Computed values

Task: estimate the DD-PBE0 result for an O vacancy in amorphous InGaZnO4 (cooled at 270 K/ps) (168-atom sample no. 4) (remark: a learned potential made the glass; not checked against measurements).
Answer: energy separation EC − ET for the +2/0 transition between the lowest-energy sites of the two charge states -0.03 eV